According to DFT-r2SCAN, FrAgO in I4/mmm has a r2SCAN band gap before spin-orbit correction of 1.60 eV.
According to DFT-r2SCAN, BiAtCl2 in C2/m has a r2SCAN band gap before spin-orbit correction of 2.58 eV.
According to DFT-r2SCAN, NaSr2ReO6 in P21/c has a r2SCAN band gap before spin-orbit correction of 2.61 eV.
At the DFT-r2SCAN level, C19H13ClN2 in P-1 shows a r2SCAN band gap before spin-orbit correction of 2.74 eV.
At the DFT-r2SCAN level, CaAu2GeS4 in I222 shows a r2SCAN band gap before spin-orbit correction of 1.24 eV.
According to DFT-r2SCAN, AgPdCl3 in C2/m has a r2SCAN band gap before spin-orbit correction of 0.82 eV.
At the DFT-r2SCAN level, C16H6O8Zn2 in C2/c shows a r2SCAN band gap before spin-orbit correction of 3.24 eV.
At the DFT-r2SCAN level, NaLi2TaSe4 in P-42m shows a r2SCAN band gap before spin-orbit correction of 2.86 eV.
At the DFT-r2SCAN level, LaAtCl2 in P21/m shows a r2SCAN band gap before spin-orbit correction of 2.70 eV.
According to DFT-r2SCAN, AlSiP3 in Pnma has a r2SCAN band gap before spin-orbit correction of 0.52 eV.
At the DFT-r2SCAN level, La6RhCl11 in C2/m shows a r2SCAN band gap before spin-orbit correction of 0.80 eV.
According to DFT-r2SCAN, Sr3Si4 in P42/mnm has a r2SCAN band gap before spin-orbit correction of 0.16 eV.
At the DFT-r2SCAN level, C4H13NO6P2Zn in P-1 shows a r2SCAN band gap before spin-orbit correction of 5.63 eV.
At the DFT-r2SCAN level, C28H12F4N4O2S2 in P-1 shows a r2SCAN band gap before spin-orbit correction of 0.37 eV.
Experiment gives Si (phase not stated) a band gap of 1.12 eV (indirect, intrinsic). According to DFT-r2SCAN, silicon (Si) in Cmcm has a r2SCAN band gap before spin-orbit correction of 1.39 eV.
According to DFT-r2SCAN, CsNaPtBi2 in Cmcm has a r2SCAN band gap before spin-orbit correction of 0.33 eV.
According to DFT-r2SCAN, AgGaCr2O8·2H2O in P-1 has a r2SCAN band gap before spin-orbit correction of 1.56 eV.
At the DFT-r2SCAN level, Ca3TaAs3O in Pnma shows a r2SCAN band gap before spin-orbit correction of 1.59 eV.
According to DFT-r2SCAN, RaTa2O6 in Pbam has a r2SCAN band gap before spin-orbit correction of 3.32 eV.
At the DFT-r2SCAN level, MgNb2Ir3Sb3 in Cc shows a r2SCAN band gap before spin-orbit correction of 0.79 eV.
According to DFT-r2SCAN, C5H6O6U in P21/c has a r2SCAN band gap before spin-orbit correction of 2.90 eV.
At the DFT-r2SCAN level, CdReO4F in C2/m shows a r2SCAN band gap before spin-orbit correction of 4.12 eV.
At the DFT-r2SCAN level, C14H11N3O2 in P-1 shows a r2SCAN band gap before spin-orbit correction of 2.11 eV.
At the DFT-r2SCAN level, CsScH2As2O8 in P-1 shows a r2SCAN band gap before spin-orbit correction of 4.89 eV.